DFT results

Formula; Symmetry; System; Method; Remark; Result
Sc2Pt4AlSi3; #115; neutral Sc interstitial (Sc_i), 40-atom cell, from the pure elements; PET-OMat-S (machine-learned potential); -; ΔEf 2.19 eV
CoAuSn4; #123; -; BEEF-vdW; doubtful: it includes the strain energy of another functional's geometry; formation energy from the elements 0.00 eV/atom
CaIrGaAl; #12; -; PET-OMAD-S (machine-learned potential); -; bulk modulus 58 GPa
LiLuNiGe; #216; neutral Lu monovacancy (V_Lu), 32-atom cell, from the pure elements; DFT-PBEsol; doubtful; ΔEf 0.59 eV
Fr2AsP2; #69; neutral P-on-As antisite defect (P_As), 30-atom cell, from the pure elements; DFT-r2SCAN; -; ΔEf -0.09 eV
LaZnGe; #63; -; DFT-PBEsol; -; bulk modulus 80 GPa
AgAuSn; #216; (110) surface plane, 11.3 Å film; r2SCAN+SOC; doubtful; DOS near EF (about ±0.2 eV) 0.452 states/eV per atom
Mg4RhPd2Ag; #166; neutral Pd monovacancy (V_Pd), 32-atom cell, from the pure elements; DFT-PBEsol; -; ΔEf 1.61 eV
ordered ZrMoSi0.5Ge0.5; #11; -; r2SCAN+SOC; -; DOS near EF (about ±0.4 eV) 0.435 states/eV per atom
Ca4Ag16Bi3Sb; #215; -; DFT-PBEsol; -; "vt (polycrystal) 1.766 km/s; θD from the mean sound velocity 215.5 K"
CsK2Au3Sb2; R-3m; Ba substituting for Cs, 1 in 4; PBEsol+D3(BJ); doubtful: it includes the strain energy of another functional's geometry; ΔE_sub -0.53 eV
HfRh6SiP3; #174; -; DFT-r2SCAN; -; "lattice parameter a 6.971 angstrom; c-axis lattice parameter 3.682 angstrom"